formula	system	method	remark	enthalpy barrier at 298 K with respect to the free reactants on the singlet potential energy surface [kJ mol⁻¹]
gas-phase reaction MoOF4 + SiH3OH → MoO(OSiH3)F3 + HF	second reactant: a molecular model of a lone silanol, in its smallest model; surface modeled: silica	CCSD(T)//ωB97X-D3(BJ)	not checked against measurements; its basis overbinds saddles with such heavy atoms, so the barrier is probably too low	4.3